Calculated properties

Formula; Space group; System; Method; Result
NbMoSi; P-62m; -; r2SCAN; "unit-cell parameter a 6.919 Å; c 3.336 Å"
NbMoGe4; C2/m; -; r2SCAN; "unit-cell parameter a 9.001 Å; cell parameter along the b axis 3.347 Å; c 6.712 Å"
BaSr; -; thin film exposing the (001) face, ~10 Å thick; PBEsol; "unit-cell parameter a 6.758 Å; cell parameter along the b axis 6.758 Å; mean nearest-neighbour distance 4.116 Å; thickness between the outermost atoms 7.429 Å"
IrNi2CuAl4; Pmm2; gold substitutional on nickel (Au_Ni) (site 2 of 4), 12.5% Au doping; r2SCAN; "unit-cell parameter a 2.951 Å; cell parameter along the b axis 5.848 Å; c 11.80 Å; mean distance between the dopant and its 8 nearest neighbours 2.598 Å; change in cell volume per atom 2.115 %"
Ni2AuSn4; R-3m; lithium substitutional on gold (Li_Au), on 1 of 4 sublattice sites; r2SCAN; "unit-cell parameter a 4.226 Å; c 26.68 Å; mean distance between the dopant and its 8 nearest neighbours 2.813 Å; change in cell volume per atom -0.201 %"
TiHf5NbC7; Cm; -; r2SCAN; "unit-cell parameter a 5.609 Å; cell parameter along the b axis 3.239 Å; c 18.55 Å"
TiAl3; I4/mmm; Nb substituting for Ti (site 2 of 2), 12.5% Nb; r2SCAN; "unit-cell parameter a 3.849 Å; c 33.66 Å; mean distance between the dopant and its 12 nearest neighbours 2.826 Å; change in cell volume per atom 0.107 %"
Bi2CuO4; I4/mmm; aluminum substitutional on copper (Al_Cu), on 1 of 5 sublattice sites; r2SCAN; "unit-cell parameter a 3.934 Å; c 12.43 Å; mean distance between the dopant and its 4 nearest neighbours 1.839 Å; change in cell volume per atom 0.262 %"